1. bixbyite yttria, F$_{O}$–F$_{O}$: HSE net spin moment (charge +2) 0 μB, net spin moment (charge 0) 0 μB, net spin moment (charge -1) 1 μB, net spin moment (charge -2) 2 μB
2. Y$_6$RuRh$_5$ in #65, (100)-oriented surface, Y$_6$RuRh$_5$-terminated, with Y$_6$RuRh$_5$ beneath: r²SCAN outer atoms move out from slab middle (Y) 0.06 Å, outer atoms move out from slab middle (Ru) -0.20 Å, outer atoms move out from slab middle (Rh) -0.21 Å
3. In3TeSe3 in R-3: r2SCAN+rVV10 layer electron affinity 4.93 eV, layer thickness between outermost nuclei 6.75 Å, layer strain when freed -0.3 %, layer spacing in the crystal 9.76 Å, shortest contact between layers 3.77 Å
4. IGZO (InGaZnO$_4$) in #10, V$_{Zn}$–W$_{In}$, modeled as an ordered alloy: HSE binding energy (positive if they attract) (W_In(+2) + v_Zn(-2) → W_In–v_Zn(0)) 1.67 eV